Simulation summary

PBE0-D3(BJ)/SMD//B3LYP-D4 run on aqueous cleavage of the Sn-O bond of Sn(OH)3-OSn(OH)2CH3 (a cluster model of a tin-oxo resist) by H2O2 (keeping its O-O bond), 3 additional explicit waters, etchant concentration 1 mol/L, via initial coordination of the entering group to the metal (remark: this method missed its lab check; the change with temperature is unreliable; rough, as its top isn't a saddle; the metal has fewer neighbors than in many solids, so may react far more easily than its film; the metal may hold too few waters; ωB97M-V's barriers on metals are below measured ones; forms with a further bridge, which can be much lower, were left out) finished: log10 of the pseudo-first-order Eyring rate constant per bond in s⁻¹ at 80 °C and 1 mol/L etchant = 6.5
r2SCAN-D4/SMD//B3LYP-D4 run on scission of the germanium–fluorine bond of the anion [GeF4-F]⁻ by aqueous OH⁻, associative pathway, 3 additional explicit waters, etchant concentration 1 mol/L (remark: this method missed its lab check; the change with temperature is unreliable; continuum solvation is poor at so high a charge) finished: log10 of the pseudo-first-order Eyring rate constant per bond in s⁻¹ at 80 °C and 1 mol/L etchant = 4.1
ωB97M-V/C-PCM//B3LYP-D4 run on splitting of Si(OH)2F-OSiH3 (model cluster for SiO2) at its Si–O bond by the OH⁻ anion together with the N(CH3)4⁺ cation in aqueous medium, reactants plus 3 explicit H2O, preformed etchant complex conc. 1 M, associative mechanism (remark: this method missed its lab check; the change with temperature is unreliable) finished: log₁₀(k_TST/s⁻¹) per bond (80 °C, [preassociated etchant] = 1 M) = 6.6
LC-ωPBE-D3(BJ)/SMD//B3LYP-D4 run on rupture of the Si–N linkage upon OH⁻ attack on Si(NH2)F2–NH2 (a molecular model of silicon nitride) in aqueous media, associative pathway, 3 additional explicit waters, etchant concentration 1 mol/L (remark: this method missed its lab check; the change with temperature is unreliable; ωB97M-V's Si-N barriers are far below those from measured etch rates) finished: log10 of the pseudo-first-order Eyring rate constant per bond in s⁻¹ at 80 °C and 1 mol/L etchant = 4.2
r2SCAN-D4/SMD//B3LYP-D4 run on Si–N bond cleavage by F⁻ in the silicon nitride cluster model Si(NHSiH3)F2-NHSiH3 in aqueous solution, associative pathway, 3 additional explicit waters, etchant concentration 1 mol/L (remark: this method missed its lab check; the change with temperature is unreliable; ωB97M-V's Si-N barriers are far below those from measured etch rates) finished: log10 of the pseudo-first-order Eyring rate constant per bond in s⁻¹ at 80 °C and 1 mol/L etchant = 3.9
PBE0-D3(BJ)/SMD//B3LYP-D4 run on the aqueous cleavage of the B-O bond of B(OH)2-OSi(OH)3 (a cluster model of borosilicate glass) by HF2⁻, 3 further explicit waters, etchant at 1 mol/L, associative path (remark: this method missed its lab check; the change with temperature is unreliable; a lower path may exist) finished: log10 of the pseudo-first-order Eyring rate constant per bond in s⁻¹ at 80 °C and 1 mol/L etchant = 5.7
r2SCAN-D4/SMD//B3LYP-D4 run on the aqueous cleavage of the P-O bond of PH(O)(OCH2CH3)-OCH2CH3 by acid hydrolysis with H3O⁺, 3 further explicit waters, etchant at 1 mol/L, associative path (remark: this method missed its lab check; the change with temperature is unreliable; a lower path may exist; probably too high, as the hydronium must stay beside the bond) finished: log10 of the pseudo-first-order Eyring rate constant per bond in s⁻¹ at 80 °C and 1 mol/L etchant = -6.6, log10 of the pseudo-first-order Eyring rate constant per bond in s⁻¹ at 160 °C and 1 mol/L etchant = -4.6
DLPNO-CCSD(T)/CBS//B3LYP-D4 plus ωB97M-V/SMD solvation run on rupture of the Si–N linkage upon OH⁻ attack on SiH(OH)2–NHSiH3 (a molecular model of silicon nitride) in aqueous media, associative pathway, 3 additional explicit waters, etchant concentration 1 mol/L (remark: this method missed its lab check; the change with temperature is unreliable; ωB97M-V's Si-N barriers are far below those from measured etch rates) finished: log10 of the pseudo-first-order Eyring rate constant per bond in s⁻¹ at 80 °C and 1 mol/L etchant = 3.9
DLPNO-CCSD(T)/CBS//B3LYP-D4 plus ωB97M-V/SMD solvation run on aqueous-phase reaction of HF2⁻ with Si(SiH3)F2-SiH3 (Si cluster model) that breaks the Si-Si bond, associative pathway, 3 additional explicit waters, etchant concentration 1 mol/L (remark: this method missed its lab check; the change with temperature is unreliable) finished: log10 of the pseudo-first-order Eyring rate constant per bond in s⁻¹ at 80 °C and 1 mol/L etchant = 0.4
PBE0-D3(BJ)/SMD//B3LYP-D4 run on the aqueous cleavage of the Y-O bond of Y(OH)2(H2O)-OY(OH)2(H2O) (a cluster model of Y2O3) by H2O2 (keeping its O-O bond), 3 further explicit waters, etchant at 1 mol/L, a path on which the metal first binds the new group (remark: this method missed its lab check; the change with temperature is unreliable; the metal has fewer neighbors than in many solids, so may react far more easily than its film; the metal may hold too few waters; ωB97M-V's barriers on metals are below measured ones; forms with a further bridge, which can be much lower, were left out) finished: log10 of the pseudo-first-order Eyring rate constant per bond in s⁻¹ at 80 °C and 1 mol/L etchant = 6.2
ωB97M-V/C-PCM//B3LYP-D4 run on aqueous cleavage of the Si-O bond of Si(OSi(OH)3)2(OH)-OSi(OH)3 (a cluster model of SiO2) by F⁻, associative pathway, 3 additional explicit waters, etchant concentration 1 mol/L (remark: this method missed its lab check; the change with temperature is unreliable) finished: log10 of the pseudo-first-order Eyring rate constant per bond in s⁻¹ at 80 °C and 1 mol/L etchant = 4.1
PBE0-D3(BJ)/SMD//B3LYP-D4 run on H3O⁺-assisted cleavage of the Zr–N bond in Zr(OH)3-NHZr(OH)3 (a model cluster for the oxidized zirconium nitride surface) by HF in water, 3 extra explicit H2O, [preassociated etchant] = 1 M, via initial coordination of the entering group to the metal (remark: this method missed its lab check; the change with temperature is unreliable; rough, as its top isn't a saddle; the metal has fewer neighbors than in many solids, so may react far more easily than its film; the metal may hold too few waters; ωB97M-V's barriers on metals are below measured ones; forms with a further bridge, which can be much lower, were left out) finished: log₁₀(k_TST/s⁻¹) per bond (80 °C, [preassociated etchant] = 1 M) = 5.2
r2SCAN-D4/SMD//B3LYP-D4 run on the aqueous cleavage of the Si-Si bond of Si(SiH3)(OH)2-SiH3 (a cluster model of silicon) by NH3, 3 further explicit waters, etchant at 1 mol/L, associative path (remark: this method missed its lab check; the change with temperature is unreliable) finished: log10 of the pseudo-first-order Eyring rate constant per bond in s⁻¹ at 80 °C and 1 mol/L etchant = -2.0
LC-ωPBE-D3(BJ)/SMD//B3LYP-D4 run on breaking of the silicon–silicon bond in Si(OH)3-SiH3 (a molecular model of silicon) by the F⁻ anion with the NH4⁺ cation in water, reactants plus 3 explicit H2O, preformed etchant complex conc. 1 M, associative mechanism (remark: this method missed its lab check; the change with temperature is unreliable) finished: log₁₀(k_TST/s⁻¹) per bond (80 °C, [preassociated etchant] = 1 M) = 0.3
LC-ωPBE-D3(BJ)/SMD//B3LYP-D4 run on the aqueous cleavage of the Si-O bond of Si(OH)F2-OSiH3 (a cluster model of SiO2) by NH3, 3 further explicit waters, etchant at 1 mol/L, associative path (remark: this method missed its lab check; the change with temperature is unreliable) finished: log10 of the pseudo-first-order Eyring rate constant per bond in s⁻¹ at 80 °C and 1 mol/L etchant = 1.6
PBE0-D3(BJ)/SMD//B3LYP-D4 run on the aqueous cleavage of the Si-H bond of Si(OH)-H on an edge of a ten-atom cage cut from silicon and capped with H, as on a (100) face (a cluster model of silicon) by HF, 3 further explicit waters, etchant at 1 mol/L, associative path (remark: this method missed its lab check; the change with temperature is unreliable) finished: log10 of the pseudo-first-order Eyring rate constant per bond in s⁻¹ at 80 °C and 1 mol/L etchant = 2.5